Task: estimate the rev-vdW-DF2 result for Al1 Mo2 Pt1 Ti1 W3 (space group No. 1) (remark: doubtful: it includes the strain energy of another functional's geometry).
Answer: mixing enthalpy with respect to Pmm2 TiMo₅PtAl and Pmm2 TiW₅PtAl 1.817 meV atom⁻¹